First-principles data

When a free-standing (001) film of 6 cation layers cut from tetragonal (P42/nmc) ZrO2 (indexed on a 3.6 × 3.6 × 5.2 Å cell, with 1 × (O replaced by 2 Cl) on each face per 26 Å² cell) is calculated with LDA on r²SCAN+rVV10 geometries (remark: not checked against measurements), the energy of the crystal that it was cut from relative to the bulk monoclinic (P21/c) phase is 54.7 meV per cation.

When a free-standing (101) film of 8 cation layers cut from polar orthorhombic (Pca21) Hf0.5Zr0.5O2 (polar axis c, Hf and Zr in alternate planes, with 3 × (O replaced by NH) on each face per 37 Å² cell) is calculated with PBEsol on r²SCAN+rVV10 geometries (remark: not checked against measurements), the energy of the crystal that it was cut from relative to the bulk monoclinic (P21/c) phase is 55.2 meV per cation.

When a slab model of the orthorhombic Pca21 HfO₂ (011) surface (free-standing, 10 cation layers) (c as the polar axis, unpassivated) is calculated with PBEsol on r²SCAN+rVV10 geometries (remark: not checked against measurements), the energy of the crystal that it was cut from relative to the bulk monoclinic (P21/c) phase is 60.0 meV per cation.